Computed values

crystal & symmetry & method & remark & mass enhancement of the quasiparticles \\
\hline
orthorhombic NdCo2In & Pmma & PBEsol+DMFT & doubtful: differences from other cells or methods may come from unequal k-meshes, smearings or other settings & 1.850 \\